r²SCAN with a full core hole predicts that an O atom (neighbours In at 2.04 Å (which has 4 O), In at 2.13 Å (5 O), In at 2.18 Å (6 O)) in amorphous In-Ga-Zn-O (In:Ga:Zn = 2:1:3) (quenched sample no. 3, free of defects, convolved with a 1 eV broadening function, energies calibrated on the observed peak of ZnO) (remark: such values missed their lab check; a learned potential made the glass) has an oxygen K-edge photoabsorption onset (defined by σ reaching 0.25 Mb) of 530.87 eV, an O K-edge XAS intensity-weighted average energy (IWAE, 528–548 eV) of 538.00 eV, an O K-edge NEXAFS peak position (1st of 3) of 532.1 eV, an O K-edge absorption peak energy (2nd of 3 peaks) of 534.6 eV and an O K-edge XAS peak energy E_peak (3rd of 3) of 537.9 eV.
G0W0@ωB97X-D3(BJ)//ωB97X-D3(BJ) gives gaseous Cu(dmae)2 (name: bis(2-dimethylaminoethoxo)copper) (remark: not checked against measurements) a binding energy of occupied level 31, counted from the highest, with levels of like energy grouped of 14.3 eV, a binding energy of occupied level 32, counted from the highest, with levels of like energy grouped of 14.4 eV, a binding energy of occupied level 33, counted from the highest, with levels of like energy grouped of 14.7 eV, a binding energy of occupied level 34, counted from the highest, with levels of like energy grouped of 14.9 eV, a binding energy of occupied level 35, counted from the highest, with levels of like energy grouped of 14.9 eV and a binding energy of occupied level 36, counted from the highest, with levels of like energy grouped of 15.8 eV.
ωB97M-V/SMD//B3LYP-D4 gives the first transition state in the aqueous cleavage of the Si-C bond of Si(OH)3-CH3 (a cluster model of a low-k organosilicate) by HF2⁻ (6 further explicit waters, etchant at 1 mol/L, associative path; at this point: Si-F forms) a WBI(Si–C_leaving) of 0.79, an IAO charge on the central Si atom of 1.83 e, a partial charge on the leaving carbon from intrinsic atomic orbital analysis of -0.93 e and a Wiberg bond order of the Si–F bond being formed of 0.17.
r²SCAN+rVV10 gives the 8-formula-unit perovskite SrZrO3 cell containing 1 In in place of Zr and 1 H on interstitial sites (minimum-energy configuration among those sampled, fully optimized, P1 symmetry, a ≤ b ≤ c in pseudocubic notation) (remark: not checked against measurements; the cell is polar, so this may be a frozen ferroelectric's response; includes local shifts around the defects) an ionic polarisation (point-charge model, formal valences) of 2.0 μC cm⁻².
PBEsol predicts that the Co adatom on pseudomorphic 2 ML Ag/Ru(0001) (remark: the same calculation in r2SCAN+rVV10 missed its lab check on metal adatoms; the adatom is metastable, as it's lower once it enters or rearranges the surface; the adatom is partly embedded, or the surface buckles under it; the added element's arrangement is assumed) has an atomic adsorption energy with respect to the isolated atom (negative means binding) of -2.770 eV.
r2SCAN gives a Zn atom (neighbours O at 1.93, 1.95, 2.11 and 2.16 Å; nearest metal Ga at 2.98 Å; 3.5 Å from the defect) at an O vacancy (charge +2; the missing O was bonded to 1 In and 2 Ga; nearest metals Ga at 2.0 Å, In at 2.1 Å, In at 2.8 Å, Ga at 3.0 Å and Ga at 3.1 Å) in amorphous InGaZnO4 (cooled at 270 K/ps) (remark: such values missed their lab check; a learned potential made the glass; the sign means little, as η is near 1) a ⁶⁷Zn NMR quadrupolar coupling parameter C_Q of -18.3 MHz and an electric-field-gradient (EFG) asymmetry η of 0.89.
HSE06 predicts that a regular As-As bond near the interface of Al2O3 on As-terminated In0.5Ga0.5As(001) (1.2 Å into the In0.5Ga0.5As from interface 1, the upper As-terminated (001) face of In0.5Ga0.5As against Al2O3, total charge 0, reaction: among the atoms of As-As + NH3, a step that breaks As-Al, O-Al and N-H and forms As-H) (remark: one path at one site in one model; the reactants have a lower arrangement; the products have a lower arrangement; not checked against measurements) has a reaction energy (negative = exothermic) of 0.24 eV.
r²SCAN ΔSCF on r²SCAN+rVV10 geometries predicts that a surface O atom (bonded to 2 Ta; 1.9 Å below the adsorbate-free surface's top heavy atom) beside the adsorbed product of the step O-H* + O-Ta(NMe2)4* → (O)2Ta(NMe2)3* + HNMe2 (earlier: Ta(NMe2)5 binds at O-H and loses NMe2 as HNMe2) on amorphous Ta2O5 with a surface OH density of 4.7 nm⁻² (0.79 nm⁻² coverage) (remark: its lab check passed, but had no case like this; one small patch, and a learned potential made the glass; the surface is metastable, as it has a lower form; the product may have lower forms) has an O 1s BE (vs. E_vac of the adsorbate-free surface, one-point calibration to experiment) of 535.02 eV, an O 1s BE shift from the substrate signal of -0.21 eV, an initial-state component of the O 1s binding energy shift with respect to the substrate line of -0.22 eV and a final-state contribution to the O 1s core-level shift relative to the substrate peak of 0.01 eV.
HSE06 gives Zn on Cu's site next to a vacancy of O in Cu2O [Pn-3m] (in its lowest form at each charge) (remark: not checked against measurements) a relaxation volume for q = -1, E_F at the VBM of -11.4 Å^3, a relaxation volume ΔV_rel of the -1 charge state, Fermi energy at the conduction band edge of -15.3 Å^3, a min. slope of formation energy vs. (001) biaxial tensile strain across orientational variants of the defect, q = -1, E_F = VBM of 17 meV/%, a max. slope of formation energy vs. (001) biaxial tensile strain across orientational variants of the defect, q = -1, E_F = VBM of 35 meV/%, a lowest slope of formation energy vs. tensile strain among defect orientations, uniaxial stress along [110], charge -1, Fermi level at the valence band maximum of -9 meV/% and a strain coefficient of the formation energy (tension positive) for uniaxial loading along [110] with free lateral relaxation, most positive over orientations, charge -1, Fermi level at E_V of 20 meV/%.
transition-state theory on HSE06-D3(BJ)//r²SCAN+rVV10 with a CCSD(T) cluster correction predicts that the reaction Si-H* + BMe3 → Si-BMe2* + CH4 (ligand exchange on a hydrogen-ended surface) on H-terminated Si(100)-(2×1) with one H per dimer atom (1.18 nm² surface cell) (remark: not checked against measurements) has a log10 surface reaction rate constant (s⁻¹, from the adsorbed state, 300 °C) of 0.1 and a log10 surface reaction rate constant (s⁻¹, from the adsorbed state, 400 °C) of 1.6.
optB88-vdW on rev-vdW-DF2 geometries gives an ordered monolayer of the phosphonic acid C18H39O3P (R-PO(OH)2 → RPO3H* + ½ H2, R = octadecyl) on bare Pt(111) (remark: this kind of calculation missed its lab check; at one density or more, includes a rearrangement of the surface) a packing density with the lowest energy per molecule among 3.75, 4.28 and 5 of 3.75 molecules/nm².
r²SCAN on r²SCAN+rVV10 geometries predicts that intact adsorbed Hf(OMe)4 on hydroxylated monoclinic ZrO2(-111), with 4.5 bridging OH per nm² (coverage 0.75 per nm²) (remark: a bond of the surface opens) has an adsorption-induced vacuum level shift ΔE_vac (relative to the surface without adsorbate) of -0.26 eV.
HSE06 at r²SCAN's lattice predicts that Y on Hf's site next to interstitial H in HfO2 [Pca21] (charge +1, C1 symmetry) has a d(H–O) at the defect of 0.968 Å and a H···O distance from the defect H atom to the nearest acceptor it points toward of 1.987 Å.
r2SCAN gives an O atom (bonded to 1 In, 1 Ga and 1 Zn; 2.64 Å from the defect) at an O vacancy holding two H (charge 0; as two H on metals; the missing O was bonded to 2 In and 2 Zn; nearest metals In at 2.0 Å, Zn at 2.1 Å, Zn at 2.2 Å, In at 2.9 Å and Ga at 3.1 Å) in amorphous In-Ga-Zn-O (In:Ga:Zn = 1:1:4) (remark: not checked against measurements; a learned potential made the glass; with the core hole its sign may differ) an initial-state O 1s core-level binding energy shift relative to the O average in the defect-free film of -0.11 eV and an O 1s binding energy shift in the initial-state approximation, relative to the same atom without the defect of 0.25 eV.
r2SCAN predicts that Cd on Si's site in Ti5Si3 [P63/mcm] has an atomic magnetic moment of cadmium of 0 μ_B, a relaxation volume of 8.7 Å^3, a nearest Cd–Ti separation of 2.66 Å and a nearest Cd–Si separation of 2.98 Å.
rev-vdW-DF2 predicts that Re adatom on a free-standing 1H-NbS2 monolayer with a V_S2 column vacancy (top and bottom S of the same column missing) (TS for passing through the sheet) has an energy required to deform the sheet of 3.07 eV.